First-principles data

- formation of [As(C<sub>4</sub>H<sub>3</sub>O<sub>6</sub>)(OH)<sub>3</sub>]⁻ and H<sub>2</sub>O from [AsO<sub>2</sub>(OH)<sub>2</sub>]⁻ and C<sub>4</sub>H<sub>6</sub>O<sub>6</sub> in aqueous media, ligand, in any protonation state: L-tartrate: ωB97M-V/SMD//B3LYP-D4 with 12 explicit outer waters (remark: not checked against measurements, and ωB97M-V/SMD's mean absolute error on binding constants is 1.8 log units) log10 of the equilibrium constant at 25 °C -0.6, standard Gibbs energy of reaction at 25 °C 3.6 kJ/mol
- the aqueous equilibrium [TeCl3(OH)(H2O)] + Cl⁻ + H⁺ ⇌ [TeCl4(H2O)2]: DLPNO-CCSD(T)/CBS//B3LYP-D4 plus ωB97M-V/SMD solvation with no outer waters and a literature proton hydration energy (remark: not checked against measurements, and ωB97M-V/SMD's mean absolute error on binding constants is 8.1 log units) log10 of the equilibrium constant at 25 °C -0.2
- the aqueous equilibrium [WO4]²⁻ + H2O2 ⇌ [WO3(O2)]²⁻ + H2O, ligand, in any protonation state: peroxide: ωB97M-V/SMD//B3LYP-D4 with 12 explicit outer waters (remark: not checked against measurements, and ωB97M-V/SMD's mean absolute error on binding constants is 1.8 log units) log10 of the equilibrium constant at 25 °C 1.6, standard Gibbs energy of reaction at 25 °C -9.1 kJ/mol
- [Zr(OH)<sub>4</sub>(H<sub>2</sub>O)<sub>2</sub>](aq) + C<sub>2</sub>F<sub>3</sub>O<sub>2</sub>⁻(aq) + H⁺(aq) ⇌ [Zr(C<sub>2</sub>F<sub>3</sub>O<sub>2</sub>)(OH)<sub>3</sub>(H<sub>2</sub>O)<sub>2</sub>](aq) + H<sub>2</sub>O, ligand, in any protonation state: trifluoroacetate: ωB97M-V/SMD//B3LYP-D4 with no outer waters and a literature proton hydration energy (remark: not checked against measurements, and ωB97M-V/SMD's mean absolute error on binding constants is 8.1 log units) log10 of the equilibrium constant at 25 °C 5.7, standard Gibbs energy of reaction at 25 °C -32.7 kJ/mol
- formation of [Si(C<sub>2</sub>H<sub>3</sub>O<sub>2</sub>)<sub>2</sub>(OH)<sub>3</sub>]⁻ and H<sub>2</sub>O from [Si(C<sub>2</sub>H<sub>3</sub>O<sub>2</sub>)(OH)<sub>4</sub>]⁻ and C<sub>2</sub>H<sub>4</sub>O<sub>2</sub> in aqueous media, ligand, in any protonation state: acetate: ωB97M-V/SMD//B3LYP-D4 with no outer waters (remark: not checked against measurements, and ωB97M-V/SMD's mean absolute error on binding constants is 8.1 log units) log10 of the equilibrium constant at 25 °C 1.0, standard Gibbs energy of reaction at 25 °C -5.9 kJ/mol
- reaction of [SiF<sub>4</sub>(OH)<sub>2</sub>]²⁻ with HF in water to give [SiF<sub>5</sub>(OH)]²⁻ and H<sub>2</sub>O: ωB97M-V/C-PCM//B3LYP-D4 with no outer waters (remark: not checked against measurements, and ωB97M-V/SMD's mean absolute error on binding constants is 8.1 log units) log10 of the equilibrium constant at 25 °C 12.3
- the aqueous equilibrium [Si(OH)4] + C2H5NO2 ⇌ [Si(C2H4NO2)(OH)3] + H2O, ligand, in any protonation state: acetohydroxamate: ωB97M-V/C-PCM//B3LYP-D4 with no outer waters (remark: not checked against measurements, and ωB97M-V/SMD's mean absolute error on binding constants is 8.1 log units) log10 of the equilibrium constant at 25 °C -2.2
- the aqueous equilibrium [MoO2(OH)2(H2O)] + C9H7NO ⇌ [MoO2(C9H6NO)(OH)(H2O)] + H2O, ligand, in any protonation state: 8-hydroxyquinolinate: r2SCAN-D4/SMD//B3LYP-D4 with 12 explicit outer waters (remark: not checked against measurements, and ωB97M-V/SMD's mean absolute error on binding constants is 1.8 log units) log10 of the equilibrium constant at 25 °C 7.0
- aqueous equilibrium [WO4]²⁻ + C2H4O2 + H2O ⇌ [WO2(C2H3O2)(OH)3]²⁻, ligand, in any protonation state: acetate: ωB97M-V/C-PCM//B3LYP-D4 with no outer waters (remark: not checked against measurements, and ωB97M-V/SMD's mean absolute error on binding constants is 8.1 log units) log10 of the equilibrium constant at 25 °C 0.5
- aqueous complex formation ([TiO(H<sub>2</sub>O)<sub>5</sub>]^2+ + C<sub>6</sub>H<sub>8</sub>O<sub>7</sub> = [Ti(C<sub>6</sub>H<sub>7</sub>O<sub>7</sub>)(OH)(H<sub>2</sub>O)<sub>3</sub>]^2+ + 2 H<sub>2</sub>O), ligand, in any protonation state: citrate: r2SCAN-D4/SMD//B3LYP-D4 with no outer waters (remark: not checked against measurements, and ωB97M-V/SMD's mean absolute error on binding constants is 8.1 log units) log10 of the equilibrium constant at 25 °C 2.7
- the aqueous equilibrium [Hf(OH)4(H2O)2] + C6H8O7 ⇌ [Hf(C6H5O7)(OH)(H2O)3] + 2 H2O, ligand, in any protonation state: citrate: ωB97M-V/SMD//B3LYP-D4 with 12 explicit outer waters (remark: not checked against measurements, and ωB97M-V/SMD's mean absolute error on binding constants is 1.8 log units) log10 of the equilibrium constant at 25 °C 14.9, standard Gibbs energy of reaction at 25 °C -84.9 kJ/mol
- reaction of [SnF(OH)<sub>5</sub>]²⁻ with HF in water to give [SnF<sub>2</sub>(OH)<sub>4</sub>]²⁻ and H<sub>2</sub>O: LC-ωPBE-D3(BJ)/SMD//B3LYP-D4 with no outer waters (remark: not checked against measurements, and ωB97M-V/SMD's mean absolute error on binding constants is 8.1 log units) log10 of the equilibrium constant at 25 °C 11.0
- aqueous equilibrium [WO3(OH)]⁻ + C2H4O2 + H2O ⇌ [WO2(C2H3O2)(OH)2(H2O)]⁻, ligand, in any protonation state: acetate: r2SCAN-D4/SMD//B3LYP-D4 with 12 explicit outer waters (remark: not checked against measurements, and ωB97M-V/SMD's mean absolute error on binding constants is 1.8 log units) log10 of the equilibrium constant at 25 °C 1.4
- aqueous ligand substitution [Ru(OH)<sub>4</sub>(H<sub>2</sub>O)<sub>2</sub>] + NH<sub>3</sub> → [Ru(NH<sub>3</sub>)(OH)<sub>4</sub>(H<sub>2</sub>O)] + H<sub>2</sub>O: r2SCAN-D4/SMD//B3LYP-D4 with no outer waters (remark: not checked against measurements, and ωB97M-V/SMD's mean absolute error on binding constants is 8.1 log units) log10 of the equilibrium constant at 25 °C 8.1
- [MoO<sub>4</sub>]²⁻(aq) + C<sub>6</sub>H<sub>5</sub>NO<sub>2</sub>(aq) ⇌ [MoO<sub>3</sub>(C<sub>6</sub>H<sub>4</sub>NO<sub>2</sub>)(OH)]²⁻(aq), ligand, in any protonation state: picolinate: PBE0-D3(BJ)/SMD//B3LYP-D4 with 12 explicit outer waters (remark: not checked against measurements, and ωB97M-V/SMD's mean absolute error on binding constants is 1.8 log units) log10 of the equilibrium constant at 25 °C -3.4
- [Ta(SO<sub>4</sub>)(OH)<sub>3</sub>(H<sub>2</sub>O)<sub>2</sub>](aq) + HSO<sub>4</sub>⁻(aq) + H⁺(aq) ⇌ [Ta(SO<sub>4</sub>)<sub>2</sub>(OH)(H<sub>2</sub>O)<sub>3</sub>](aq) + H<sub>2</sub>O, ligand, in any protonation state: sulfate: r2SCAN-D4/SMD//B3LYP-D4 with no outer waters and a literature proton hydration energy (remark: not checked against measurements, and ωB97M-V/SMD's mean absolute error on binding constants is 8.1 log units) log10 of the equilibrium constant at 25 °C -9.6
- formation of [MoO<sub>3</sub>(H<sub>3</sub>SiO<sub>4</sub>)]⁻ and H<sub>2</sub>O from [MoO<sub>3</sub>(OH)]⁻ and H<sub>4</sub>SiO<sub>4</sub> in aqueous media, ligand, in any protonation state: silicate: r2SCAN-D4/SMD//B3LYP-D4 with 12 explicit outer waters (remark: not checked against measurements, and ωB97M-V/SMD's mean absolute error on binding constants is 1.8 log units) log10 of the equilibrium constant at 25 °C -0.6
- aqueous ligand substitution [RuO(OH)<sub>4</sub>] + H<sub>2</sub>O<sub>2</sub> → [RuO(O<sub>2</sub>)(OH)<sub>2</sub>(H<sub>2</sub>O)] + H<sub>2</sub>O, ligand, in any protonation state: peroxide: PBE0-D3(BJ)/SMD//B3LYP-D4 with no outer waters (remark: not checked against measurements, and ωB97M-V/SMD's mean absolute error on binding constants is 8.1 log units; a ligand is largely a radical, so the oxidation state is only formal) log10 of the equilibrium constant at 25 °C 3.9
- the aqueous equilibrium [NbO(OH)3(H2O)2] + H4SiO4 ⇌ [NbO(H3SiO4)(OH)2(H2O)2] + H2O, ligand, in any protonation state: silicate: PBE0-D3(BJ)/SMD//B3LYP-D4 with 12 explicit outer waters (remark: not checked against measurements, and ωB97M-V/SMD's mean absolute error on binding constants is 1.8 log units) log10 of the equilibrium constant at 25 °C 2.8
- aqueous complexation reaction [WO(O<sub>2</sub>)<sub>2</sub>(OH)<sub>2</sub>]²⁻ + H<sub>2</sub>O<sub>2</sub> = [WO(O<sub>2</sub>)<sub>3</sub>]²⁻ + 2 H<sub>2</sub>O, ligand, in any protonation state: peroxide: r2SCAN-D4/SMD//B3LYP-D4 with no outer waters (remark: not checked against measurements, and ωB97M-V/SMD's mean absolute error on binding constants is 8.1 log units) log10 of the equilibrium constant at 25 °C 6.2
- the aqueous equilibrium [TaO(OH)3(H2O)2] + C5H8O2 ⇌ [Ta(C5H7O2)(OH)4] + 2 H2O, ligand, in any protonation state: acetylacetonate: r2SCAN-D4/SMD//B3LYP-D4 with 12 explicit outer waters (remark: not checked against measurements, and ωB97M-V/SMD's mean absolute error on binding constants is 1.8 log units) log10 of the equilibrium constant at 25 °C 7.3
- aqueous ligand substitution [BF<sub>2</sub>(OH)(H<sub>2</sub>O)] + HF → [BF<sub>3</sub>(H<sub>2</sub>O)] + H<sub>2</sub>O: ωB97M-V/SMD//B3LYP-D4 with no outer waters (remark: not checked against measurements, and ωB97M-V/SMD's mean absolute error on binding constants is 8.1 log units) log10 of the equilibrium constant at 25 °C 5.3, standard Gibbs energy of reaction at 25 °C -30.4 kJ/mol
- the aqueous equilibrium [Hf(OH)4(H2O)2] + C2H6O2 ⇌ [Hf(C2H5O2)(OH)3(H2O)] + 2 H2O, ligand, in any protonation state: ethylene glycol: ωB97M-V/C-PCM//B3LYP-D4 with no outer waters (remark: not checked against measurements, and ωB97M-V/SMD's mean absolute error on binding constants is 8.1 log units) log10 of the equilibrium constant at 25 °C 1.2
- formation of [VO<sub>2</sub>(H<sub>3</sub>SiO<sub>4</sub>)(OH)]⁻ and H<sub>2</sub>O from [VO<sub>2</sub>(OH)<sub>2</sub>]⁻ and H<sub>4</sub>SiO<sub>4</sub> in aqueous media, ligand, in any protonation state: silicate: PBE0-D3(BJ)/SMD//B3LYP-D4 with 12 explicit outer waters (remark: not checked against measurements, and ωB97M-V/SMD's mean absolute error on binding constants is 1.8 log units) log10 of the equilibrium constant at 25 °C 2.9